1. C16H16N6O12 (P-1): r2SCAN+rVV10 average electron effective mass 3.70 m_e
2. BaSb2B2O7 (R32, No. 155): r2SCAN average electron effective mass 0.68 m_e
3. BeCd4Se5 (I-4, No. 82): r2SCAN+rVV10 average electron effective mass 0.14 m_e
4. SrCaIn4O8 (R3m): r2SCAN average electron effective mass 0.24 m_e